{"formula": "BaCrO₄", "sg": "I4₁/amd", "xc": "GW (G₀W₀@r2SCAN)", "calculated band gap [eV]": 5.29, "measured": "BaCrO4 (Pnma): band gap 2.6 eV"}
{"formula": "Hf₄AuGeN₂(112̄0) surface", "sg": "P6̄m2", "case": "8.0 Å thick", "xc": "N12", "work function Φ [eV]": 3.23}
{"formula": "K2PdF3Br", "sg": "Amm2", "xc": "r2SCAN+D3(BJ)", "mean atomic volume [A^3/atom]": 19.6}
{"formula": "KCu4S3", "sg": "P4/mmm", "case": "neutral K vacancy, 32-atom cell, from the pure elements", "xc": "PET-MAD-S 1.6 (machine-learned potential)", "formation energy [eV]": 2.64}
{"formula": "LaCo₂BP", "sg": "I4mm", "case": "neutral P on the B site, relative to the pure elements, supercell of 25 atoms", "xc": "AM05", "remark": "doubtful: it includes the strain energy of another functional's geometry", "formation energy [eV]": -1.41}
{"formula": "Mg2SiO4", "sg": "P-3m1", "xc": "HSE06", "calculated widest band gap in the vicinity of the Fermi level [eV]": 6.674, "calculated energy separation between the highest filled and lowest empty states [eV]": 6.674, "measured": "Mg2SiO4 (forsterite, Pnma): band gap 8.7 eV (300 K, normal-incidence specular reflectance)"}
{"formula": "HfTi₂C", "sg": "Cmmm", "xc": "LDA", "electronic density of states near the Fermi level (within about 0.2 eV) [states/eV per atom]": 0.836, "avg. Fermi velocity vF [10⁵ m/s]": 2.766}
{"formula": "ZrNb₄Mn₅", "sg": "P4/mmm", "xc": "PBEsol", "electronic density of states near the Fermi level (within about 0.2 eV) [states/eV per atom]": 0.598}
{"formula": "NiSi2P3", "sg": "Imm2", "case": "(100) surface, 5.2 Å film", "xc": "MACE-MPA-0 (machine-learned potential)", "specific surface energy [J/m²]": 0.81}
{"formula": "GaAl₄BP₆", "sg": "P1", "case": "Cd on the Al site (site 2 of 4), site fraction 1/8", "xc": "MS-B86bl", "remark": "doubtful: it includes the strain energy of another functional's geometry", "substitution energy E_sub [eV]": 2.17}
{"formula": "ordered WSi₀.₅Ge₁.₅", "sg": "Amm2", "xc": "r2SCAN", "ρ_calc [g cm⁻³]": 11.35, "avg. NN distance rNN [Å]": 2.637, "unit cell dimension a [Å]": 4.315, "lattice constant b [Å]": 3.281, "cell length c [Å]": 12.68, "average bond length from Si to its 10 closest atoms [Å]": 2.704}
{"formula": "ordered PtGe₀.₅Si₀.₅", "sg": "P2₁/m", "xc": "r2SCAN", "electronic density of states near the Fermi level (within about 0.4 eV) [states/eV per atom]": 0.252}
{"formula": "La₂Au₂Al", "sg": "P4/mbm", "xc": "r2SCAN+SOC", "electronic density of states near the Fermi level (within about 0.4 eV) [states/eV per atom]": 0.660}
{"formula": "Ba₃Au", "sg": "Cmcm", "case": "neutral missing Au atom, Au-rich limit, 24-atom supercell", "xc": "r2SCAN+SOC", "remark": "doubtful: it includes the strain energy of another functional's geometry", "formation energy [eV]": 1.75}
{"formula": "Te5S", "sg": "P1", "xc": "r2SCAN+D3(BJ)", "formation enthalpy [eV/atom]": 0.01}
{"formula": "MnFe4Ni", "sg": "Amm2", "case": "(010) surface, 8.5 Å film", "xc": "r2SCAN", "electronic density of states near the Fermi level (within about 0.2 eV) [states/eV per atom]": 0.697, "spin polarisation in the vicinity of the Fermi level [%]": -58.81, "maximum atom-resolved spin moment [μB]": 4.146}